Calculations on a (11-20)-oriented SnGe2SSe2 surface in P3m1, no. 156 (7.9 Å thick) with HSE03 yield a theoretical band gap of 1.13 eV.
With DFT (r2SCAN), we obtain for In2Al2As3Sb in Amm2 a volume of 27.0 Å³/atom.
Calculations on a neutral N vacancy in Ti2CN in R-3m (28-atom cell) with DFT (PBE) yield a density of states within about 0.4 eV of the Fermi level of 0.305 states/eV per atom.
With DFT (PBE), we obtain for C incorporated on the N sublattice (site 1 of 2) in beta-Sn3N4 (dopant: C, 6.25%) a theoretical gap between filled and empty levels of 0.020 eV.
In experiments on GaAs (zincblende, F-43m), the bulk modulus is 74.8 GPa. Calculations on rock-salt GaAs with DFT (PBE) yield a bulk modulus of 72 GPa.
Calculations on CrOCl in Pmmn with rev-vdW-DF2 yield a volume of 15.8 Å³/atom.
With PBE+D3(BJ), we obtain for HfSnS2Se2 in P2/m, no. 10 a mean spacing of the layers of 5.891 Å.
Calculations on Fe2PtNi9 in P4/mmm, no. 123 with DFT (LDA) (remark: doubtful: it includes the strain energy of another functional's geometry) yield an energy of formation of -0.05 eV/atom.